DFT results

Within r²SCAN, Y4Ni3Zn in Pmm2, No. 25 is found to have a calculated electronic band gap of 0.00 eV.

Within HSE06 with spin-orbit coupling, Al2GeTe in I-42d, No. 122 is found to have a calculated electronic band gap of 1.45 eV.

Within r²SCAN, Ag3GeS4 in I-42m, No. 121 is found to have a calculated electronic band gap of 0.00 eV.

Within HSE06, Bi2Si3O9 in P63/m, No. 176 is found to have a calculated electronic band gap of 5.27 eV.

Within HSE06, BaW2O6 in Cmcm, No. 63 is found to have a calculated electronic band gap of 0.00 eV.

Within r²SCAN, Ca5Sb2Te2 in Cmce, No. 64 is found to have a calculated electronic band gap of 1.11 eV.

Within HSE06, Tb2O2Te in I4/mmm, No. 139 (remark: 4f levels left out) is found to have a calculated electronic band gap of 1.78 eV.

HfO2 in P42/nmc, No. 137 was studied in HSE06, where its calculated electronic band gap equals 6.37 eV. As measured, HfO2 (amorphous) has a band gap of 5.7 eV (electron energy loss spectroscopy).